Calculated properties

compound  symmetry  theory  electronic DOS at the Fermi energy [per eV per atom]
Pd₂SrP₄  Fddd  r2SCAN  0.36
MnPd4Sb  C2/m  r2SCAN  0.38
MnMo₃Zr₂  R-3m  r2SCAN  0.70
PtCdPb₂O₆  Cmmm  r2SCAN  0.12
La8P3Se5  R-3m  r²SCAN+rVV10  0.35
MgLa₃  C2/m  r2SCAN  0.99
NbTiB₂  Amm2  r2SCAN  0.40
Sc4RuPt3  P4/mmm  r2SCAN  0.46
TiNb2Si2  P4/mbm  r2SCAN  0.24
Au₄Y₃Ge₄  Immm  r2SCAN  0.20
PdMg₅Y  Cmcm  r2SCAN  0.38
Sc₅SiS₄  I4/m  r2SCAN  0.40
AlAu₆Ag₅  Cmmm  r2SCAN  0.28
LaGaP  C2/m  r²SCAN+rVV10  0.26
PdMn₂Sc₃Ge₃  Amm2  r2SCAN  0.36
Pt₁₄CoV  P4/mmm  r2SCAN  1.16
InPd₇Sb₂As₂  I4/mmm  r2SCAN  0.33
NiFeLa₂Ge₄  Amm2  r2SCAN  0.39
NaSrB12  Fm-3m  r2SCAN  0.11
Pd₃Sr₂Sb  R-3m  r2SCAN  0.37
BaPtZn2Ga  Imm2  r2SCAN  0.43
Ba2Cu4Sb3As  P-4m2  r2SCAN  0.34
ScMn3B2  P6/mmm  r2SCAN  0.47
iridium  R-3m  r2SCAN  1.01